DFT results

We ran PBE+U on tetragonal EuCo9Ge4 [I4/mcm] and found that its maximum spin magnetic moment on a single atom is 6.710 Bohr magnetons.
When rhombohedral KLi6VO6 [R-3m] is calculated with PBE+U, the maximum spin magnetic moment on a single atom is 0.000 Bohr magnetons.